According to HSE06+BSE, orthorhombic rubidium silver gallium fluoride RbAgGaF₅ in No. 47 has a binding energy of the first direct exciton of 2.683 eV. According to SevenNet-0+D3(BJ) (machine-learned potential), monoclinic TaNb₂Te₆H₃ in No. 8 has a cell volume per atom of 19.8 Å³/atom. According to HSE06, orthorhombic Ga₅PAs₂Sb₂ in No. 44 has an enthalpy of formation of -0.35 eV atom⁻¹. According to DD-r2SCANH, Cd2Si2AsP3 in C2 has a theoretical smallest direct gap of 2.001 eV. According to optPBE-vdW, monoclinic NaPS in No. 11 has a hole effective mass (harmonic mean over directions) of 0.423 m_0. At the PET-OMat-S (machine-learned potential) level, TaIrRhZn in I-4m2 shows a cell volume per atom of 15.0 Å³/atom. At the optB86b-vdW level, trigonal strontium magnesium zinc silicide SrMgZn₂Si₂ in No. 164 shows a cell volume per atom of 19.9 Å³/atom. At the HSE06 level, half-Heusler ScPtSb (-3% (110) biaxial strain) shows a theoretical band gap E_g of 0.73 eV. At the AK13 level, monoclinic AlGaSb₂O₈ in No. 3 (remark: doubtful) shows a hole effective mass (harmonic mean over directions) of 4.342 m_0. At the HSE06 level, tetragonal SrLa₂Se₂F₄ in No. 139 (in the unit cell of SrLa₂S₂F₄) shows a lowest zone-center optical phonon frequency (negative if imaginary) of 70.67 cm⁻¹. According to HSE06, monoclinic AuGaSeS in No. 5 has a theoretical band gap E_g of 2.48 eV. According to HSE06, CaPbTe2 in P4/mmm has a theoretical smallest direct gap of 1.421 eV. At the r2SCAN level, AgSnSb in F-43m (+1.5% uniaxial strain along [001]) shows a cell volume per atom of 26.4 Å³/atom. According to GW (G₀W₀@HSE06), rhombohedral B₂PSb in No. 160 has a theoretical band gap E_g of 1.09 eV. According to MACE-MPA-0 (machine-learned potential), orthorhombic Ca₃SiS in No. 74 has a maximum zone-centre phonon frequency ω_max of the modelled cell of 257.6 cm⁻¹. According to r2SCAN, MgInGaHfO6 in R3 has an ε_s of 14.4.